With HSE06 on r2SCAN geometries, we obtain for (111) cleavage of PbS [Fm-3m] (complementary Pb- and S-terminated surfaces, initial interplanar distance 1.73 Å at the cleavage plane) (remark: not checked against measurements; may depend on the slab's thickness; may be of another magnetic state) a Griffith work of fracture after relaxation in a 1×1 in-plane cell (both fracture surfaces together) of 2.13 J/m^2.

With r2SCAN meta-GGA, we obtain for (11-20) cleavage of SiO2 [P3121] (α-quartz polymorph, O/O terminations, corrugated fracture surfaces overlapping by 1.41 Å along the plane normal) (remark: not checked against measurements; may depend on the slab's thickness; the slab may have begun to change phase, so it may depend on the thickness; the clean faces are a reconstruction, which may need heat to form) a Griffith work of fracture after relaxation in a 1×1 in-plane cell (both fracture surfaces together) of 3.03 J/m^2.